perovskite SrTiO3 with 1 Sr replaced by Ba in a supercell of 4 formula units, Pm phase under (111) epitaxial strain of 0%
functional: r2SCAN+rVV10
remark: not checked against measurements; for one orientation of the dopants
share of O in the valence band edge: 0.99
share of Ti in the conduction band edge: 0.93
share of O in the conduction band edge: 0.05

B-substituted anatase TiO2 with 2 B on the Ti sublattice and 1 vacancy on the O sublattice per 12 f.u., most stable of the configurations tested, unstressed, P1 space group
functional: r2SCAN+rVV10
remark: not checked against measurements
share of O in the valence band edge: 0.95
share of Ti in the valence band edge: 0.05
share of Ti in the conduction band edge: 0.93
share of O in the conduction band edge: 0.06

perovskite BaTiO3 with 6 Ti replaced by Hf in a supercell of 8 formula units, stress-free P4mm structure, one SQS configuration
functional: r2SCAN+rVV10
remark: not checked against measurements
share of O in the valence band edge: 0.99
share of Ti in the conduction band edge: 0.73
share of Hf in the conduction band edge: 0.15
share of O in the conduction band edge: 0.09

RP Ca2SnO4, stress-free, space group Pbca
functional: r2SCAN+rVV10
remark: not checked against measurements
share of O in the valence band edge: 0.93
share of Ca in the valence band edge: 0.05
share of O in the conduction band edge: 0.46
share of Sn in the conduction band edge: 0.31
share of Ca in the conduction band edge: 0.23

periodic anatase TiO2/ZrO2 (100) heterostructure, fully relaxed C2/m cell, repeat of 2 + 1 cation layers
functional: r2SCAN+rVV10
remark: not checked against measurements
share of O in the valence band edge: 0.98
share of Ti in the conduction band edge: 0.93

perovskite compound SrHfO3, (111) film, -2% epitaxial strain, P21/c structure
functional: r2SCAN+rVV10
remark: not checked against measurements
share of O in the valence band edge: 0.93
share of Hf in the valence band edge: 0.06
share of Hf in the conduction band edge: 0.81
share of Sr in the conduction band edge: 0.12
share of O in the conduction band edge: 0.07

rutile cell of 8 TiO2 formula units with 4 Ti replaced with Al and 2 O atoms removed, most stable of the configurations tested, unstressed, P1 space group
functional: r2SCAN+rVV10
remark: not checked against measurements; the rutile cell is probably only metastable
share of O in the valence band edge: 0.98
share of Ti in the conduction band edge: 0.90
share of O in the conduction band edge: 0.08

rutile TiO2, (111) film at +0.5% biaxial strain, space group C2/c
functional: r2SCAN+rVV10
remark: not checked against measurements; its symmetry isn't settled
share of O in the valence band edge: 0.96
share of Ti in the conduction band edge: 0.96

rutile TiO2 with 1 Sc for Ti and 1 F for O in 16 formula units, lowest arrangement found, stress-free, space group Cm
functional: r2SCAN+rVV10
remark: not checked against measurements
share of O in the valence band edge: 0.97
share of Ti in the conduction band edge: 0.96

perovskite compound BaZrO3, (001) film, -3% epitaxial strain, I4/mcm structure
functional: r2SCAN+rVV10
remark: not checked against measurements
share of O in the valence band edge: 0.97
share of Zr in the conduction band edge: 0.87
share of Ba in the conduction band edge: 0.07
share of O in the conduction band edge: 0.06

perovskite SrTiO3 with 1 Zn and 2 Ta both substituting for Ti per 8 formula units, most stable of the configurations tested, unstressed, P1 space group
functional: r2SCAN+rVV10
remark: not checked against measurements; its symmetry isn't settled
share of O in the valence band edge: 0.71
share of Zn in the valence band edge: 0.24
share of Ti in the valence band edge: 0.05
share of Ti in the conduction band edge: 0.68
share of Ta in the conduction band edge: 0.29

Ce-doped rutile TiO2 (3 Ce replacing Ti in 8 formula units), SG C2, 1 SQS cell, unstressed
functional: r2SCAN+rVV10
remark: not checked against measurements
share of O in the valence band edge: 0.97
share of Ce in the conduction band edge: 0.99

rutile-structured TiO2 with P-for-Ti and N-for-O substitutions (1 and 1, respectively, per 8-f.u. supercell), most stable of the configurations tested, unstressed, P1 space group
functional: r2SCAN+rVV10
remark: not checked against measurements
share of O in the valence band edge: 0.58
share of N in the valence band edge: 0.32
share of Ti in the valence band edge: 0.10
share of Ti in the conduction band edge: 0.94
share of O in the conduction band edge: 0.05

oxygen-deficient La-doped rutile TiO2 (2 Ti-site La and 1 O vacancy in 8 f.u.), lowest-energy arrangement considered, (110) film with in-plane lattice parameters fixed to those of SnO2, SG P1
functional: r2SCAN+rVV10
remark: not checked against measurements; the rutile cell is probably only metastable; the rutile cell is partly reconstructed; for one orientation of the dopants
share of O in the valence band edge: 0.96
share of Ti in the conduction band edge: 0.92
share of O in the conduction band edge: 0.07

Ruddlesden-Popper Sr2TiO4, (001) film at 0% biaxial strain, space group I4/mmm
functional: r2SCAN+rVV10
remark: not checked against measurements
share of O in the valence band edge: 0.97
share of Ti in the conduction band edge: 0.95

perovskite cell of 8 CaTiO3 units with co-substitution of 1 Ca by La and 1 Ti by Ga, SG P1, 1 SQS cell, unstressed
functional: r2SCAN+rVV10
remark: not checked against measurements
share of O in the valence band edge: 0.94
share of Ti in the conduction band edge: 0.94

perovskite PbTiO3, (001) film at +2% biaxial strain, space group Amm2
functional: r2SCAN+rVV10
remark: not checked against measurements
share of O in the valence band edge: 0.66
share of Pb in the valence band edge: 0.33
share of Ti in the conduction band edge: 0.92
share of O in the conduction band edge: 0.08

Ge-doped rutile TiO2 (1 Ge replacing Ti in 8 formula units), (110) film, -2% epitaxial strain, C2/m structure
functional: r2SCAN+rVV10
remark: not checked against measurements; for one orientation of the dopants
share of O in the valence band edge: 0.98
share of Ti in the conduction band edge: 0.90
share of O in the conduction band edge: 0.08

rutile TiO2 with 1 Al for Ti and 1 F for O in 8 formula units, lowest arrangement found, (101) film clamped to the lattice of RuO2, space group P1
functional: r2SCAN+rVV10
remark: not checked against measurements; for one orientation of the dopants
share of O in the valence band edge: 0.97
share of Ti in the conduction band edge: 0.94
share of O in the conduction band edge: 0.06

rutile TiO2, epitaxial (001) film with 25% of the strain needed to match IrO2, P42/mnm symmetry
functional: r2SCAN+rVV10
remark: not checked against measurements
share of O in the valence band edge: 0.98
share of Ti in the conduction band edge: 0.97

rutile TiO2 with 1 Y for Ti and 1 interstitial H in 16 formula units, lowest arrangement found, stress-free, space group P1
functional: r2SCAN+rVV10
remark: not checked against measurements; the rutile cell can't hold a distortion that may lower it
share of O in the valence band edge: 0.97
share of Ti in the conduction band edge: 0.95
share of O in the conduction band edge: 0.05

Er-substituted anatase TiO2 with 2 Er on the Ti sublattice and 1 vacancy on the O sublattice per 16 f.u., most stable of the configurations tested, unstressed, P1 space group
functional: r2SCAN+rVV10
remark: not checked against measurements; the anatase cell is probably only metastable; 4f levels left out
share of O in the valence band edge: 0.95
share of Ti in the conduction band edge: 0.96

oxygen-deficient Ga-doped rutile TiO2 (2 Ti-site Ga and 1 O vacancy in 24 f.u.), lowest arrangement found, stress-free, space group Amm2
functional: r2SCAN+rVV10
remark: not checked against measurements
share of O in the valence band edge: 0.98
share of Ti in the conduction band edge: 0.92
share of O in the conduction band edge: 0.05

perovskite SrHfO3 with 4 Sr replaced by Ba in a supercell of 8 formula units, one quasi-random cell, stress-free, space group Pmm2
functional: r2SCAN+rVV10
remark: not checked against measurements
share of O in the valence band edge: 0.97
share of Hf in the conduction band edge: 0.85
share of O in the conduction band edge: 0.06
share of Sr in the conduction band edge: 0.05

rutile TiO2 codoped with 2 Al_Ti and 2 Sb_Ti per 8 f.u., lowest arrangement found, stress-free, space group Cmmm
functional: r2SCAN+rVV10
remark: not checked against measurements
share of O in the valence band edge: 0.99
share of Ti in the conduction band edge: 0.75
share of O in the conduction band edge: 0.13
share of Sb in the conduction band edge: 0.10

perovskite BaTiO3 with 6 Ba replaced by Ca in a supercell of 8 formula units, stress-free P42mc structure, one SQS configuration
functional: r2SCAN+rVV10
remark: not checked against measurements
share of O in the valence band edge: 0.97
share of Ti in the conduction band edge: 0.95

perovskite compound BaTiO3, (001)-oriented film, in-plane lattice constants fixed to those of SrMoO3, space group Cm (No. 8)
functional: r2SCAN+rVV10
remark: not checked against measurements
share of O in the valence band edge: 0.99
share of Ti in the conduction band edge: 0.93
share of O in the conduction band edge: 0.05

rutile-based superlattice of TiO2 and ZrO2 layered parallel to the (110) plane, layers alternately 1 and 1 cation planes thick, stress-free, Pc space group
functional: r2SCAN+rVV10
remark: not checked against measurements
share of O in the valence band edge: 0.99
share of Ti in the conduction band edge: 0.88
share of O in the conduction band edge: 0.06
share of Zr in the conduction band edge: 0.06

oxygen-deficient Al-doped rutile TiO2 (2 Ti-site Al and 1 O vacancy in 8 f.u.), lowest-energy config. found, (110) film strained to match IrO2, s.g. Cm
functional: r2SCAN+rVV10
remark: not checked against measurements
share of O in the valence band edge: 0.98
share of Ti in the conduction band edge: 0.91
share of O in the conduction band edge: 0.09

perovskite SrTiO3 with 1 Sr replaced by Ba in a supercell of 4 formula units, (001) film clamped to the lattice of SrRuO3, space group Pm
functional: r2SCAN+rVV10
remark: not checked against measurements; for one orientation of the dopants
share of O in the valence band edge: 0.99
share of Ti in the conduction band edge: 0.95

perovskite-structured SrTiO3 with 1 vacancy on the Ti sublattice and 2 on the O sublattice per 4 f.u., most stable of the configurations tested, unstressed, P1 space group
functional: r2SCAN+rVV10
remark: not checked against measurements
share of O in the valence band edge: 0.90
share of Ti in the valence band edge: 0.07
share of Ti in the conduction band edge: 0.93
share of O in the conduction band edge: 0.05

oxygen-deficient Mg-doped rutile TiO2 (1 Ti-site Mg and 1 O vacancy in 8 f.u.), film orientation: (110), biaxial strain: 0%, space group: Cm, configuration: lowest in energy found
functional: r2SCAN+rVV10
remark: not checked against measurements; for one orientation of the dopants
share of O in the valence band edge: 0.97
share of Ti in the conduction band edge: 0.94
share of O in the conduction band edge: 0.06